Calculated properties

[r2SCAN] ScAl3C3 (P63/mmc), (0001) surface, ending in half a plane of Sc over C: work function = 2.04 eV
[r2SCAN] Hf₂Al (I4/mcm), (110) surface plane, Hf-terminated, with 2 Al beneath: work function = 3.53 eV